DFT results

Compound & Symmetry & Case & Method & Remark & Result \\
\hline
Cr2Rh3Pt4 & C2/m, monoclinic & (1 0 0) face, 8.1 Å film & PBEsol & not the ground state & near-Fermi-level density of states (DOS, window half-width ≈ 0.2 eV) 1.301 states/eV per atom; spin polarization near the Fermi level 33.60 %; maximum site-projected spin moment 2.646 Bohr magnetons \\
TaW4Mo4 & I4/mmm, tetragonal & (1 0 0) face, 4.7 Å film & HSE12s & - & near-Fermi-level density of states (DOS, window half-width ≈ 0.2 eV) 1.419 states/eV per atom \\
NiCu2Sn4 & C2/m, monoclinic & (0 0 1) face, 15.4 Å film & r2SCAN+rVV10 & - & near-Fermi-level density of states (DOS, window half-width ≈ 0.2 eV) 0.373 states/eV per atom \\
Ti3TaMn2 & P4/mmm, tetragonal & (1 0 1) face, 11.3 Å film & r2SCAN+rVV10 & - & near-Fermi-level density of states (DOS, window half-width ≈ 0.2 eV) 0.791 states/eV per atom; spin polarization near the Fermi level -7.21 %; maximum site-projected spin moment 4.173 Bohr magnetons \\
La2RhSn4 & Amm2 & - & HSE06 & - & near-Fermi-level density of states (DOS, window half-width ≈ 0.2 eV) 0.413 states/eV per atom \\
NbRh2Al & P4/mmm & (110) surface, 4.1 Å film & PBEsol & - & near-Fermi-level density of states (DOS, window half-width ≈ 0.2 eV) 0.971 states/eV per atom \\
rock-salt PuSb & - & (0 0 1) face, 15.4 Å film & PBEsol+SOC & - & near-Fermi-level density of states (DOS, window half-width ≈ 0.2 eV) 3.630 states/eV per atom; maximum site-projected spin moment 4.699 Bohr magnetons; largest single-atom μ_orb (magnitude) 3.034 Bohr magnetons \\
TaW3 & Immm & (010) surface, 6.7 Å film & PBEsol & doubtful & near-Fermi-level density of states (DOS, window half-width ≈ 0.2 eV) 0.916 states/eV per atom \\
TiNb2C & P63/mmc, hexagonal & - & HSE06 & - & near-Fermi-level density of states (DOS, window half-width ≈ 0.2 eV) 0.823 states/eV per atom \\
CaAu2Al & R-3m & - & HSE06 & - & near-Fermi-level density of states (DOS, window half-width ≈ 0.2 eV) 0.374 states/eV per atom; mean magnitude of the group velocity on the Fermi surface 9.418 10⁵ m/s \\
V4Pt5Au & P4/mmm, tetragonal & - & HSE06 & - & near-Fermi-level density of states (DOS, window half-width ≈ 0.2 eV) 0.468 states/eV per atom \\
Y3IrNi2Al3 & P-62m, hexagonal & - & PBEsol & - & near-Fermi-level density of states (DOS, window half-width ≈ 0.2 eV) 0.793 states/eV per atom; G_VRH 34.69 GPa; modulus of elasticity (Hill average) 93.93 GPa; second-order elastic constant C11 142.4 GPa; second-order elastic constant C12 77.18 GPa; second-order elastic constant C13 97.46 GPa \\
PdFeOTe & P4/nmm, tetragonal & (1 0 0) face, 7.7 Å film & LDA & - & near-Fermi-level density of states (DOS, window half-width ≈ 0.2 eV) 0.742 states/eV per atom; spin polarization near the Fermi level -46.07 %; maximum site-projected spin moment 2.797 Bohr magnetons \\
VCo3Ga2 & P4/mmm, tetragonal & (1 1 0) face, 7.6 Å film & TM & - & near-Fermi-level density of states (DOS, window half-width ≈ 0.2 eV) 0.951 states/eV per atom \\
NiAgAl2 & P4/mmm, tetragonal & (1 1 0) face, 10.2 Å film & TM & doubtful & near-Fermi-level density of states (DOS, window half-width ≈ 0.2 eV) 0.341 states/eV per atom \\
TaRh3 & - & (111) film, about 11 Å thick, with Pd for the outermost Rh & r2SCAN & - & near-Fermi-level density of states (DOS, window half-width ≈ 0.2 eV) 0.726 states/eV per atom \\
Ga8Al3 & C2/m, monoclinic & (1 0 0) face, 8.5 Å film & HSE06 & doubtful: the cells may differ in a second way, such as a distortion that only some of them made, so their differences needn't come from the stated change & near-Fermi-level density of states (DOS, window half-width ≈ 0.2 eV) 0.278 states/eV per atom \\
Ta2Nb4CN5 & C2/m & (100) surface, 11.3 Å film & MS-B86bl & - & near-Fermi-level density of states (DOS, window half-width ≈ 0.2 eV) 0.305 states/eV per atom \\
ScHf2N3 & P-3m1, trigonal & (11-20) face, 9.5 Å film & r2SCAN & - & near-Fermi-level density of states (DOS, window half-width ≈ 0.2 eV) 0.458 states/eV per atom \\
Y2ZnSn & P21/m, monoclinic & (0 0 1) face, 7.9 Å film & HSE06 & - & near-Fermi-level density of states (DOS, window half-width ≈ 0.2 eV) 0.986 states/eV per atom \\
SrCuBi & P-6m2, hexagonal & - & HSE06 & - & near-Fermi-level density of states (DOS, window half-width ≈ 0.2 eV) 0.133 states/eV per atom \\
Zr4NO & I41md, tetragonal & (1 1 0) face, 8.0 Å film & vdW-DF3-opt2 & - & near-Fermi-level density of states (DOS, window half-width ≈ 0.2 eV) 1.193 states/eV per atom \\
Hf6CoPd2 & Amm2 & (010) surface, 20.6 Å film & BEEF-vdW & - & near-Fermi-level density of states (DOS, window half-width ≈ 0.2 eV) 0.997 states/eV per atom \\
NbMnRuIr & F-43m & (110) surface, 8.7 Å film & PBEsol & - & near-Fermi-level density of states (DOS, window half-width ≈ 0.2 eV) 0.755 states/eV per atom; spin polarization near the Fermi level 23.94 %; maximum site-projected spin moment 3.773 Bohr magnetons \\